Simulation summary

We ran GFN1-xTB (tight binding) on the As_Si defect (site 5 of 8) in GeSi₄C₂ [Cm] (site fraction 1/24) and found that its density of states within about 0.4 eV of the Fermi energy is 0.196 states/eV per atom. When the V_In⁰ defect in InCrFBr₂ [P4/mmm] (periodic cell with 30 atoms) is calculated with OFR2, the density of states within about 0.4 eV of the Fermi energy is 0.167 states/eV per atom, the spin polarisation in the vicinity of the Fermi level is 98.94 %, the total spin magnetic moment of the cell is 23 μB and the largest single-site spin moment (m_max) is 3.623 μB. When the Ge_Si defect in ZrPd₂Si₂ [I4/mmm] (site fraction 1/10) is calculated with optPBE-vdW, the density of states within about 0.4 eV of the Fermi energy is 0.521 states/eV per atom. When a neutral Ca-on-Al antisite in CaPt2AlGe [P4/nmm] (30-atom cell) is calculated with HSE, the density of states within about 0.4 eV of the Fermi energy is 0.419 states/eV per atom. When the Sn_Mg⁰ defect in Mg₂RuSn [P6₃/mmc] (periodic cell with 32 atoms) is calculated with OFR2 (remark: doubtful: the average over energy may be far from the value at the Fermi level itself, and can even change the other way), the density of states within about 0.4 eV of the Fermi energy is 0.568 states/eV per atom. When the Mn_Ru defect in LaYRu₄ [F4̄3m] (site fraction 1/16) is calculated with N12, the density of states within about 0.4 eV of the Fermi energy is 1.294 states/eV per atom, the spin polarisation in the vicinity of the Fermi level is -1.20 % and the largest single-site spin moment (m_max) is 2.685 μB. When the Ge_Si defect (next to 2 Hf, 2 Mo and 2 Pt) in HfMoPt₄Si₆ [Pm] (site fraction 1/12) is calculated with GGA-PBEsol, the density of states within about 0.4 eV of the Fermi energy is 0.281 states/eV per atom. We ran r²SCAN on the Re_Hf defect (12-fold site) in Hf₅Te₄ [I4/m] (site fraction 1/15) and found that its density of states within about 0.4 eV of the Fermi energy is 0.542 states/eV per atom. We ran r²SCAN on Ti4Mo3 [C2/m] and found that its density of states within about 0.4 eV of the Fermi energy is 1.393 states/eV per atom. We ran MS1 on Pd7Ag [Fm-3m] and found that its density of states within about 0.4 eV of the Fermi energy is 1.327 states/eV per atom. When Ni₂Ge [P6₃/mmc] is calculated with r²SCAN+rVV10, the density of states within about 0.4 eV of the Fermi energy is 0.546 states/eV per atom. We ran r²SCAN+rVV10 on the Ta_Ti defect in Ti₂Co₃Ni [R3̄m] (site fraction 1/8) (remark: doubtful: the cells may be in different spin or electronic states, so their differences needn't come from the stated change) and found that its density of states within about 0.4 eV of the Fermi energy is 0.974 states/eV per atom. We ran TM on Sr3Ag8In3 [C2/m] and found that its density of states within about 0.4 eV of the Fermi energy is 0.465 states/eV per atom. When the V_Ni⁰ defect (11-fold site) in ScNi₆P₄ [P6̄m2] (periodic cell with 33 atoms) is calculated with mTASK, the density of states within about 0.4 eV of the Fermi energy is 0.448 states/eV per atom. When the Mg_Si defect in hexagonal YSi₂ (site fraction 1/16) is calculated with GGA-PBEsol, the density of states within about 0.4 eV of the Fermi energy is 0.468 states/eV per atom. We ran r²SCAN on Nb4Co3RuAl2 [C2] and found that its density of states within about 0.4 eV of the Fermi energy is 0.860 states/eV per atom. We ran TM on the Pb_Al defect in D03-ordered Fe₃Al (x_Pb = 12.5%) and found that its density of states within about 0.4 eV of the Fermi energy is 0.923 states/eV per atom, its spin polarisation in the vicinity of the Fermi level is -38.36 %, its total spin magnetic moment of the cell is 48.64 μB and its largest single-site spin moment (m_max) is 2.412 μB. When Ca₅Mg [P6̄2m] is calculated with OFR2, the density of states within about 0.4 eV of the Fermi energy is 1.101 states/eV per atom. We ran r²SCAN+SOC on Ta₃TiV₆W₂ [R3m] and found that its density of states within about 0.4 eV of the Fermi energy is 1.019 states/eV per atom. When Ti₄Mo₃Al₉ [P4/mmm] is calculated with HSE, the density of states within about 0.4 eV of the Fermi energy is 0.445 states/eV per atom. We ran r²SCAN+rVV10 on Mn₄Co₃ [R3̄] and found that its density of states within about 0.4 eV of the Fermi energy is 0.787 states/eV per atom, its spin polarisation in the vicinity of the Fermi level is 58.34 % and its largest single-site spin moment (m_max) is 3.635 μB. When LaIr₃Ni₂ [P6/mmm] is calculated with HSE, the density of states within about 0.4 eV of the Fermi energy is 0.562 states/eV per atom. We ran vdW-DF3-opt1 on the Pd_Cu defect in Mg₃Y₃Cu₂Zn [P31m] (site fraction 1/6) and found that its density of states within about 0.4 eV of the Fermi energy is 0.767 states/eV per atom. When the Ca_Y defect in YAg₂Si₂ [I4/mmm] (site fraction 1/5) is calculated with HISS, the density of states within about 0.4 eV of the Fermi energy is 0.182 states/eV per atom. When AgAu₅In₄Sb₄ [P1̄] is calculated with vdW-DF-C09, the density of states within about 0.4 eV of the Fermi energy is 0.378 states/eV per atom. We ran HSE on NbV₂ [P6₃/mmc] and found that its density of states within about 0.4 eV of the Fermi energy is 0.707 states/eV per atom, its VRH shear modulus G is 39.94 GPa, its Hill-averaged Young's modulus is 112.7 GPa, its second-order elastic constant C11 is 301.4 GPa, its second-order elastic constant C12 is 165.1 GPa and its second-order elastic constant C13 is 164.4 GPa. When Rh₂PdCu₉ [P4/mmm] is calculated with r²SCAN, the density of states within about 0.4 eV of the Fermi energy is 0.669 states/eV per atom. When Mn substituting for Fe (site 4 of 5) in Fe5Co3B4 [Cm] (1 in 15) is calculated with HISS, the density of states within about 0.4 eV of the Fermi energy is 0.201 states/eV per atom, the spin polarisation in the vicinity of the Fermi level is 13.90 %, the total spin magnetic moment of the cell is 55.73 μB and the largest single-site spin moment (m_max) is 3.423 μB. When the V_Y⁰ defect in YGa₃Al₂ [P3̄m1] (periodic cell with 36 atoms) is calculated with r²SCAN (remark: doubtful), the density of states within about 0.4 eV of the Fermi energy is 0.367 states/eV per atom. When Co₉B₂Si₄ [I4̄2m] is calculated with LDA, the density of states within about 0.4 eV of the Fermi energy is 0.857 states/eV per atom, the spin polarisation in the vicinity of the Fermi level is -19.61 % and the largest single-site spin moment (m_max) is 0.392 μB. We ran mBEEF on the N_Cl defect (site 2 of 4) in Sc₅CCl₈ [C2/m] (site fraction 1/16) and found that its density of states within about 0.4 eV of the Fermi energy is 0.355 states/eV per atom. When the Rh_Co defect (next to 9 Co and 3 Fe) in Fe₂Co₃Ni₂ [R3m] (x_Rh = 8.33%) is calculated with r²SCAN, the density of states within about 0.4 eV of the Fermi energy is 0.884 states/eV per atom, the spin polarisation in the vicinity of the Fermi level is -69.00 %, the total spin magnetic moment of the cell is 49.37 μB and the largest single-site spin moment (m_max) is 2.917 μB.